Simulation summary

formula, symmetry, system, theory, result
triclinic Nb2 O8 Pd3, "P-1, no. 2", using the Cu3Nb2O8 cell parameters, DFT (r2SCAN), lowest optical phonon frequency at Γ (imaginary shown as negative) 103.6 cm^-1
trigonal Cd2 O1 S1, "P3m1, no. 156", pressurized to 1 GPa, PET-MAD-S 1.6 (machine-learned potential), lowest optical phonon frequency at Γ (imaginary shown as negative) 40.47 cm^-1
trigonal Al1 As3 Ga2, "P3m1, no. 156", -, DFT (r2SCAN), "lowest optical phonon frequency at Γ (imaginary shown as negative) 60.20 cm^-1; lattice thermal conductivity (κxx + κyy + κzz)/3 at 300 K 38.57 W/(m K); basal-plane (⊥ c) lattice thermal conductivity at T = 300 K 42.07 W/(m K); c-axis phonon thermal conductivity κph at T = 300 K 31.58 W/(m K); κl,avg (300 K, no isotope scattering) 39.26 W/(m K)"
cubic Pd7 Y1, "Fm-3m, no. 225", -, SevenNet-l3i5 (machine-learned potential), lowest optical phonon frequency at Γ (imaginary shown as negative) 82.23 cm^-1
chalcopyrite AgAlSe2, "I-42d, no. 122", -, hybrid DFT (HSE06), lowest optical phonon frequency at Γ (imaginary shown as negative) 33.27 cm^-1
trigonal F6 Li1 Os1, "P312, no. 149", -, PBEsol+U, lowest optical phonon frequency at Γ (imaginary shown as negative) 92.21 cm^-1
trigonal Co1 Cu2 In2, "P3m1, no. 156", using the CoAu2In2 cell parameters, DFT (PBEsol), lowest optical phonon frequency at Γ (imaginary shown as negative) 68.52 cm^-1
orthorhombic Ru1 Si1 Y2, "Amm2, no. 38", -, PET-OMAD-S (machine-learned potential), lowest optical phonon frequency at Γ (imaginary shown as negative) 108.7 cm^-1
tetragonal Cu1 Pd3, "I4/mmm, no. 139", -, DFT (PBEsol), lowest optical phonon frequency at Γ (imaginary shown as negative) 129.3 cm^-1
rhombohedral Ge3 Sn1, "R3m, no. 160", -, DFT (r2SCAN), lowest optical phonon frequency at Γ (imaginary shown as negative) 41.93 cm^-1
rhombohedral Co1 Cu1 Ni2, "R-3m, no. 166", -, DFT (r2SCAN), lowest optical phonon frequency at Γ (imaginary shown as negative) 96.46 cm^-1
trigonal Ga1 I1 O6 Ra1, "P312, no. 149", -, DFT (r2SCAN), "lowest optical phonon frequency at Γ (imaginary shown as negative) 77.38 cm^-1; ⟨ε∞⟩ 3.211; n_avg (long-wavelength limit, mean over directions) 1.792"
monoclinic Ag1 Bi1 Zn1, "C2/m, no. 12", -, DFT (r2SCAN), lowest optical phonon frequency at Γ (imaginary shown as negative) 36.89 cm^-1
triclinic Mo2 W1, "P-1, no. 2", +1.5% (010) biaxial strain, PET-MAD-S 1.6 (machine-learned potential), lowest optical phonon frequency at Γ (imaginary shown as negative) 98.65 cm^-1
tetragonal Cu1 Ta2, "I4/mmm, no. 139", -, HSE12s, lowest optical phonon frequency at Γ (imaginary shown as negative) 98.64 cm^-1
ThCr2Si2-type SrCo2Si2, I4/mmm, +0.5% biaxial strain in the (001) plane, hybrid DFT (HSE06), lowest optical phonon frequency at Γ (imaginary shown as negative) 154.1 cm^-1
orthorhombic Ag1 Cu1 Zn2, "Pmm2, no. 25", -, PET-OMAD-S (machine-learned potential), lowest optical phonon frequency at Γ (imaginary shown as negative) 96.16 cm^-1
Na2CaSnSTe3, Cm, -, DFT (PBEsol), lowest optical phonon frequency at Γ (imaginary shown as negative) 28.07 cm^-1
hexagonal Ni5 Ta1, "P-62m, no. 189", uniaxial strain ∥ [0001]: -1.5%, hybrid DFT (HSE06), lowest optical phonon frequency at Γ (imaginary shown as negative) 136.1 cm^-1
tetragonal Ba1 Ni2 P2, "I4/mmm, no. 139", +3.6% (001) biaxial strain, vdW-DF, lowest optical phonon frequency at Γ (imaginary shown as negative) 90.69 cm^-1
rhombohedral Al2 Ga3 P2 Sb3, "R3m, no. 160", -, hybrid DFT (HSE06), lowest optical phonon frequency at Γ (imaginary shown as negative) 38.71 cm^-1
Ca3Li2Zn2P4, P-3m1, -, DFT (PBEsol), lowest optical phonon frequency at Γ (imaginary shown as negative) 63.24 cm^-1
trigonal Ge2 In2 Te5, "P-3m1, no. 164", -, DFT (LDA), lowest optical phonon frequency at Γ (imaginary shown as negative) 31.09 cm^-1
tetragonal Cd2 Se1 Te2 Zn1, "I-4m2, no. 119", +2.4% [001]/[100] shear strain, DFT (LDA), lowest optical phonon frequency at Γ (imaginary shown as negative) 40.55 cm^-1
cubic Ag1 Na1 Te1, "F-43m, no. 216", -, PET-MAD-S 1.6 (machine-learned potential), lowest optical phonon frequency at Γ (imaginary shown as negative) 71.31 cm^-1
tetragonal Ag2 Cu2 Zn1, "I4/mmm, no. 139", -, DFT (r2SCAN), lowest optical phonon frequency at Γ (imaginary shown as negative) 86.30 cm^-1
cubic Ca1 F6 In1, "Fm-3m, no. 225", -, DFT (PBEsol), lowest optical phonon frequency at Γ (imaginary shown as negative) 34.89 cm^-1
orthorhombic As1 Ni1 Sc2, "Amm2, no. 38", -, DFT (PBEsol), lowest optical phonon frequency at Γ (imaginary shown as negative) 131.9 cm^-1
orthorhombic Al1 Ba4 Ga3 O10, "Fmm2, no. 42", -, DFT (PBEsol), lowest optical phonon frequency at Γ (imaginary shown as negative) -202.3 cm^-1
monoclinic Ga1 In1 S2, "P21/m, no. 11", +1.6% (010) biaxial strain, DFT (r2SCAN), lowest optical phonon frequency at Γ (imaginary shown as negative) 35.94 cm^-1
antiperovskite Sr3SnO, Pm-3m, -, MACE-MPA-0+D3(BJ) (machine-learned potential), lowest optical phonon frequency at Γ (imaginary shown as negative) 79.12 cm^-1
trigonal Cd1 Mg1 Se4 Zn2, "P3m1, no. 156", -, PET-OMat-S+D3(BJ) (machine-learned potential), "lowest optical phonon frequency at Γ (imaginary shown as negative) 32.18 cm^-1; lattice thermal conductivity (κxx + κyy + κzz)/3 at 300 K 5.140 W/(m K); basal-plane (⊥ c) lattice thermal conductivity at T = 300 K 5.818 W/(m K); c-axis phonon thermal conductivity κph at T = 300 K 3.785 W/(m K); κl,avg (300 K, no isotope scattering) 5.308 W/(m K)"